rVV10 run on Hf4Se7Te (P3m1) finished: mean atomic volume = 26 Å³/atom
r2SCAN run on Sc2InAgSe4 (P2/m) finished: mass density = 5.504 g/cm3, mean nearest-neighbour (NN) spacing = 2.796 Å, cell parameter a = 6.783 Å, b-axis length = 3.907 Å, lattice constant c = 7.512 Å, interaxial angle β in the conventional cell = 107.7 deg
PBEsol+SOC run on Ru2Mn (P-3m1, no. 164), on the lattice of Fe2Mn finished: DOS within ~0.2 eV of EF = 1.277 states/eV per atom, maximum spin magnetic moment on a single atom = 1.372 Bohr magnetons, largest single-atom μ_orb (magnitude) = 0.018 Bohr magnetons
MACE-MPA-0+D3(BJ) (machine-learned potential) run on Pb2Cd2S3Se (R3m) finished: elastic stiffness coefficient c44 = 32.87 GPa, Voigt-Reuss-Hill Poisson ratio ν_VRH = 0.331, longitudinal sound velocity vl (polycrystalline) = 3.692 km s⁻¹, polycrystalline shear wave velocity = 1.854 km s⁻¹, Debye temperature (elastic) = 216.4 K
PBEsol run on Hf6SnBi2 (P-62m) finished: B0 = 118 GPa
r2SCAN run on ordered Sc4.5Al1.5N (P-3m1, no. 164), -1.5% biaxial strain in the (0001) plane finished: cell parameter a = 6.165 Å, lattice constant c = 7.731 Å, mass density = 3.351 g/cm3, mean nearest-neighbour (NN) spacing = 2.371 Å, minimum distance from Sc to its nearest neighbors = 2.173 Å, longest Sc bond length in the first coordination shell = 2.189 Å
PBEsol run on La3RhPd2Ga3 (P-62m, no. 189) finished: DOS within ~0.2 eV of EF = 0.564 states/eV per atom
r2SCAN run on CeBiTe (P4/nmm, no. 129), -4.5% biaxial strain in the (100) plane, other dimensions held (remark: doubtful: the cells may be in different spin or electronic states, so their differences needn't come from the stated change) finished: total magnetic moment per atom = 0.3 μB per atom
PET-OMAD-S (machine-learned potential) run on Cd2Zn4S5Te (P3) finished: elastic stiffness coefficient c44 = 21.11 GPa, Voigt-Reuss-Hill Poisson ratio ν_VRH = 0.327, longitudinal sound velocity vl (polycrystalline) = 4.522 km s⁻¹, polycrystalline shear wave velocity = 2.293 km s⁻¹, Debye temperature (elastic) = 272.1 K
BEEF-vdW run on ZnSnSb2 (I-42d, no. 122), +3% uniaxial strain along [100] finished: mean atomic volume = 34 Å³/atom
MACE-MPA-0 (machine-learned potential) run on Mo2TaV3C4 (P-3m1, no. 164) finished: mean atomic volume = 12 Å³/atom
r2SCAN+D4 run on ordered TlGaS1.5Te0.5 (Pm, no. 6) finished: calculated band gap = 0.3 eV
r2SCAN run on Pb2Cd2SnSe5 (P-1, no. 2), at 3 GPa finished: calculated band gap = 0.5 eV
PBEsol run on Sc3Sb2Se (Immm) finished: lowest optical phonon frequency at Γ (imaginary shown as negative) = 58.85 cm⁻¹
PET-OMat-S+D3(BJ) (machine-learned potential) run on LiTaIrAl (F-43m) finished: lowest optical phonon frequency at Γ (imaginary shown as negative) = 182.2 cm⁻¹
PBEsol+DMFT run on CsScMnI6 (P312, no. 149), +3% biaxial strain in the (0001) plane finished: max. long-lived d moment (PM state) = 4.855 Bohr magnetons, largest instantaneous d-shell moment m_inst = 4.870 Bohr magnetons
MACE-MPA-0 (machine-learned potential) run on MgBi2O6 (Cmmm, no. 65) finished: Debye temperature (elastic) = 368.9 K
TPSSh run on ordered Hf0.8Zr0.2S1.2Se0.8 (P3m1, no. 156) finished: calculated band gap = 1.1 eV
HSEsol run on Ru6Ag6CuNi3 (Fmm2, no. 42), +6.75% shear strain between [001] and [100] finished: DOS within ~0.4 eV of EF = 0.597 states/eV per atom
r2SCAN run on TaCu3 (P63/mmc) finished: ΔHf = 0.2 eV per atom
vdW-DF2 run on Mn3Co2Pt3Ni4 (P2/m, no. 10), +2.25% shear strain between [100] and [010] finished: total magnetic moment per atom = 1.3 μB per atom
LDA run on La2Mn4RhB4 (Fmmm, no. 69) (remark: doubtful: it includes the strain energy of another functional's geometry) finished: ΔHf = -0.3 eV per atom
HSE06+D3 run on C9H11NS3 (P1) finished: calculated band gap = 3.9 eV
SevenNet-l3i5 (machine-learned potential) run on AlB2N2P (Imm2, no. 44) finished: mean atomic volume = 9 Å³/atom
MGGAC run on LiTaI6 (C2/m, no. 12) (remark: doubtful) finished: conduction-band effective mass = 1.13 mₑ
r2SCAN+D3(BJ) run on monoclinic AlNbO4 (C2/m, no. 12) (remark: doubtful) finished: conduction-band effective mass = 1.34 mₑ
PET-OMat-S (machine-learned potential) run on Ba2VO3H (Immm, no. 71) finished: B0 = 91 GPa
r2SCAN run on TiSiO4 (Cmmm, no. 65) finished: lowest optical phonon frequency at Γ (imaginary shown as negative) = 123.0 cm⁻¹, mean electronic dielectric constant ε∞ = 5.146, direction-averaged n(0) = 2.268
r2SCAN+D3(BJ) run on CTe2 (Cmce), at 1.5 GPa finished: mean atomic volume = 30 Å³/atom
optB88-vdW run on PbSnS2 (Amm2, no. 38) finished: directional harmonic mean hole mass ⟨1/mh*⟩⁻¹ = 0.220 mₑ
r2SCAN+D3(BJ) run on C2N2S2Se (Pnma, no. 62), at 1.5 GPa finished: conduction-band effective mass = 0.72 mₑ
r2SCAN run on RhBO3 (R-3c, no. 167) finished: lowest optical phonon frequency at Γ (imaginary shown as negative) = 269.6 cm⁻¹